Computed values

At the GGA-PBEsol level, a tantalum atom occupying a scandium lattice site (Ta_Sc) in Ni1 Sc1 Zn4 in Pmma, No. 51 (1 in 4) shows an electronic density of states near the Fermi level (within about 0.4 eV) of 0.464 states/eV per atom.
According to r2SCAN meta-GGA, Pt3 V1 in Pm-3m, No. 221 has an electronic density of states near the Fermi level (within about 0.4 eV) of 0.888 states/eV per atom, a spin polarization near E_F of 59.64 % and a highest spin moment of any atom of 1.691 μB. Experimentally, Pt3 V1 (phase not stated) has an ordered moment of 1 μB (for V, 1.7 K, atomically ordered).
According to GGA-PBEsol, Ga substituting for Al in Fe5Al3 in Im-3m (1 in 12) has an electronic density of states near the Fermi level (within about 0.4 eV) of 1.020 states/eV per atom, a spin polarization near E_F of -27.79 %, a total magnetic moment per cell of 17.41 μB and a highest spin moment of any atom of 2.171 μB.
According to r2SCAN meta-GGA, a phosphorus atom occupying a sulfur lattice site (P_S) (site 4 of 4) in Co1 S4 Zr2 in Cm, No. 8 (25% P) has an electronic density of states near the Fermi level (within about 0.4 eV) of 0.237 states/eV per atom, a spin polarization near E_F of -45.00 %, a total magnetic moment per cell of 2.026 μB and a highest spin moment of any atom of 1.885 μB.
At the r2SCAN+D3(BJ)+SOC level, LaGa2Ge2 in P-3m1 shows an electronic density of states near the Fermi level (within about 0.4 eV) of 0.318 states/eV per atom.
At the HISS level, TiTa6Nb2 in P-3m1 shows an electronic density of states near the Fermi level (within about 0.4 eV) of 0.986 states/eV per atom.
According to HSE06 hybrid DFT, Pb substituting for In (6-fold site) in Pd2In3 in P-3m1 (1 in 18) has an electronic density of states near the Fermi level (within about 0.4 eV) of 0.239 states/eV per atom.
At the GGA-PBEsol level, neutral tantalum on the aluminum site (Ta_Al) in Al1 Si2 Ta5 in I4/mcm, No. 140 (32-atom cell) shows an electronic density of states near the Fermi level (within about 0.4 eV) of 0.392 states/eV per atom.